r²SCAN predicts that InGa7O12 (P-1, no. 2) has a bulk over shear modulus of 2.32, a longitudinal sound speed of 6.73 km/s, a transverse sound speed of 3.52 km/s, a mean sound speed of 3.94 km/s, a Debye temperature of 528 K and a minimum lattice thermal conductivity of 1.6 W/(m K).

r²SCAN gives Ag4AuGa4 (I4/mmm, no. 139) an electrons per atom (filled shells, Ag 4d) of 9.8, a band centre from the Fermi level (filled shells, Ag 4d) of -5.26 eV, an electrons per atom (filled shells, Au 5d) of 9.7, a band centre from the Fermi level (filled shells, Au 5d) of -4.79 eV, an electrons per atom (filled shells, Ga 4s) of 1.3 and a band centre from the Fermi level (filled shells, Ga 4s) of -5.98 eV.

r²SCAN gives MgCoGe2 (Cmcm, no. 63) an interband ε2 (0.5 eV) of 38, an interband ε2 (0.75 eV) of 19, an interband ε2 (1 eV) of 13, an interband ε2 (1.25 eV) of 21, an interband ε2 (1.5 eV) of 26 and an interband ε2 (2 eV) of 24.

r²SCAN gives Cu(BF4)F (P4/n) an electron mass (in the ab plane) of 9.4 m_e and an electron mass (along c) of 14 m_e.

r²SCAN gives La6CS5 (C2/m, no. 12) a volume of 25.0 Å³/atom.

r²SCAN gives Mg3V2O8 (Cmce) a mean Bader charge (Mg) of 1.77 e, a mean Bader charge (V) of 2.29 e and a mean Bader charge (O) of -1.24 e.

r²SCAN predicts that Y5Sc (P-62m, no. 189) has a permittivity at 633 nm (ε1) of 0.63 and a permittivity at 633 nm (ε2) of 20.

r²SCAN predicts that PrRh2B2C (I4/mmm, no. 139) has a states at the Fermi level per eV per atom of its element (Pr 5d) of 0.28, a states at the Fermi level per eV per atom of its element (Rh 4d) of 0.42, a states at the Fermi level per eV per atom of its element (B 2p) of 0.17 and a states at the Fermi level per eV per atom of its element (C 2p) of 0.30.

r2SCAN+U gives Co2V2O7 (cobalt(II) pyrovanadate) (C2/m, no. 12) a gap slope with pressure of -26.9 meV/GPa, a computed gap slope with log volume of 3.06 eV, a computed least direct gap slope with log volume of 3.38 eV, a log moment slope with log volume of 0.05 and a hydrostatic bulk modulus of 114 GPa.

r2SCAN+rVV10 predicts that C10H12Cu2N10O2 (P2_1/c, no. 14) has an energy of formation of -0.09 eV/atom.

HSE gives LaY7O12 (I2_12_12_1, no. 24) a computed band gap of 5.32 eV.

r²SCAN predicts that LuRh3C (Pm-3m, no. 221) (remark: metallic, and in good metals electrons carry most of the heat) has a bulk over shear modulus of 2.47, a longitudinal sound speed of 5.41 km/s, a transverse sound speed of 2.77 km/s, a mean sound speed of 3.10 km/s, a Debye temperature of 384 K and a minimum lattice thermal conductivity of 1.1 W/(m K).